Computed values

Al4Si33C36 [P1] / r²SCANh / ΔEf -0.26 eV/atom
NbSe2I2 [C2/m] / r²SCAN+rVV10 / ΔEf -0.68 eV/atom
SrCu16Be7SnSi7Te32 [Cmm2] / HSEsol / ΔEf -0.28 eV/atom
V2AsTe3I [P3m1] / r²SCAN+D4 / ΔEf -0.43 eV/atom
ordered GeTe0.25Se0.75 [Pmn21] / r²SCAN+rVV10 / ΔEf -0.13 eV/atom
Sr26Zn12HfO40 [Cm] / r²SCAN / ΔEf -2.52 eV/atom
K2GeAs2 [Ibam] / r²SCAN / ΔEf -0.52 eV/atom
KZn2H5 [Pnma] / r²SCAN / ΔEf -0.13 eV/atom
La2FeAlO6 [R32] / r²SCAN / ΔEf -3.18 eV/atom
Lu2Ge2O7 [P41212] / B3LYP / ΔEf -2.79 eV/atom
CsLaTi2O6 [P4/mmm] / r²SCAN / ΔEf -3.25 eV/atom
KBa5Po(BO3)3 [I4/mcm] / HSE / ΔEf -2.67 eV/atom